When HfZr [Pmma, No. 51] is calculated with r²SCAN, the density of states at the Fermi level with spin-orbit coupling is 0.68 per eV per atom and the cohesive energy E$_c$ including the spin-orbit interaction is 5.80 eV atom⁻¹.
When C18H17BrO2S [P-1] is calculated with r2SCAN+rVV10, the zz component of the S electric-field-gradient tensor in its principal axis system is -19.6 ×10²¹ V/m², the η of the EFG at S is 0.15, the size of the S NMR quadrupolar coupling C$_Q$ is 32.9 MHz, the highest nuclear quadrupole resonance frequency of sulfur is 16.5 MHz, the zz component of the Br electric-field-gradient tensor in its principal axis system is 72.0 ×10²¹ V/m² and the η of the EFG at Br is 0.17.
When GaIrMg$_2$ [P6$_3$/mmc, No. 194] is calculated with r²SCAN, the abs. cross section per particle volume (small sphere in water, 400–700 nm) is 20 μm²/μm³ and the abs. cross section per particle volume (small sphere in water, 700–1350 nm) is 9.8 μm²/μm³.
We ran r²SCAN on CGeMnSc$_2$ [P4/mmm, No. 123] and found that its (ρλ)_max (worst transport axis) is 76.3 ×10⁻¹⁶ Ω m².
When Sc4Pt3Sn [R-3m] is calculated with r²SCAN, the interband contribution to ε$_2$ at 0.5 eV is 71, the interband contribution to ε$_2$ at 0.75 eV is 54, the interband contribution to ε$_2$ at 1 eV is 41, the interband contribution to ε$_2$ at 1.25 eV is 24, the interband contribution to ε$_2$ at 1.5 eV is 16 and the interband contribution to ε$_2$ at 2 eV is 9.6.
When Al16Si2B6O37 [C2/m] is calculated with r²SCAN, the linear pressure coefficient of E$_g$ is 29.0 meV/GPa, the computed change in band gap per unit volumetric strain is -4.79 eV, the computed V(∂E$_g$^dir/∂V) is -4.58 eV and the bulk modulus (K) is 165 GPa.
We ran r2SCAN+rVV10 on Ba$_2$LaPaS$_6$ [P2$_1$/c, No. 14] and found that its Pa 5f orbital occupancy per atom is 1.7, its centre of gravity of the occupied Pa 5f states with respect to the top of the valence band is -0.89 eV, its S 3p orbital occupancy per atom is 4.8 and its centre of gravity of the occupied S 3p states with respect to the top of the valence band is -1.28 eV.
When K$_3$PoS$_2$ [P-62m, No. 189] is calculated with r2SCAN+rVV10, the Po-6p N(E$_F$) per eV per Po atom is 1.29 and the S-3p N(E$_F$) per eV per S atom is 0.019.